Computed values

monoclinic La5Co2Cu5 [C2/m, no. 12] by r2SCAN meta-GGA → mean atoms-in-molecules (AIM) basin volume for La 24.3 Å^3, mean atoms-in-molecules (AIM) basin volume for Co 18.5 Å^3, mean atoms-in-molecules (AIM) basin volume for Cu 22.1 Å^3